| Crystal | Space group | System | Theory | Remark | Result |
|---|---|---|---|---|---|
| tetragonal BiO2Y2 | I4/mmm | - | AM05 | - | DOS within ~0.4 eV of EF 0.123 states/eV per atom |
| tetragonal TiV5W2 | I4/mmm | - | rev-vdW-DF2 | - | DOS within ~0.4 eV of EF 1.411 states/eV per atom |
| monoclinic Ba2Ir3O8 | C2/m | point defect Ir_i^0, 26-atom cell | EV93 | doubtful: the average over energy may be far from the value at the Fermi level itself, and can even change the other way | DOS within ~0.4 eV of EF 0.434 states/eV per atom |
| monoclinic GaIn2P3 | C2/m | - | r²SCAN+D4+SOC | - | DOS within ~0.4 eV of EF 0.462 states/eV per atom |
| tetragonal HfIr4TiZn2 | P4/mmm | point defect Zr_Ti, 1 in 4 | OFR2 | doubtful: the average over energy may be far from the value at the Fermi level itself, and can even change the other way | DOS within ~0.4 eV of EF 0.207 states/eV per atom |
| tetragonal Ba2PdPt3Zn4 | P-4m2 | point defect H_i^0, 30-atom cell | rMS-RPBEl | - | DOS within ~0.4 eV of EF 0.344 states/eV per atom |
| cubic Ba2O6RuZr | Fm-3m | point defect V_Ba^0, 30-atom cell | GGA-PBEsol | - | DOS within ~0.4 eV of EF 0.292 states/eV per atom; degree of spin polarisation around EF 1.99 %; total magnetic moment per cell 7.75 μ_B; max. atomic spin moment ms 1.406 μ_B |
| orthorhombic LaPd4Zn | Cmmm | point defect La_i^0, 36-atom cell | optPBE-vdW | - | DOS within ~0.4 eV of EF 0.391 states/eV per atom |
| YRhPdIn | F-43m | Ir substituting for Rh, 1 in 8 | HSE | - | DOS within ~0.4 eV of EF 0.511 states/eV per atom |
| orthorhombic PbSc | Pnma | - | r²SCAN | - | DOS within ~0.4 eV of EF 0.634 states/eV per atom |
| tetragonal Al2GeNi2Ta | I4/mmm | - | SCAN | - | DOS within ~0.4 eV of EF 0.305 states/eV per atom |
| rhombohedral InSSeZr | R3m | - | rev-vdW-DF2 | - | DOS within ~0.4 eV of EF 0.420 states/eV per atom |
| hexagonal Be2Hf | P6/mmm | point defect Nb_Hf, 1 in 12 | r²SCAN | - | DOS within ~0.4 eV of EF 0.496 states/eV per atom |
| tetragonal Al2CuYZn | I4mm | point defect V_Zn^0, 25-atom cell | GGA-PBEsol | doubtful: the average over energy may be far from the value at the Fermi level itself, and can even change the other way | DOS within ~0.4 eV of EF 0.470 states/eV per atom |
| orthorhombic AuBiCa | Cmc2_1 | point defect V_Ca^0, 24-atom cell | optB88-vdW | doubtful: the average over energy may be far from the value at the Fermi level itself, and can even change the other way | DOS within ~0.4 eV of EF 0.247 states/eV per atom |
| hexagonal S4V3 | P6_3/m | point defect F_S (6-fold site), 1 in 16 | HSE | - | DOS within ~0.4 eV of EF 0.229 states/eV per atom |